DFT results

At the PBE0@PBE level, a (100) film of CsNa2BO3 (about 9 Å thick, with S for the outermost O) shows an electron affinity of 1.15 eV.
At the PBEsol level, orthorhombic WMo (No. 65) shows a density of states within about 0.2 eV of the Fermi level of 0.526 states/eV per atom and a mean Fermi velocity of 7.993 10⁵ m/s.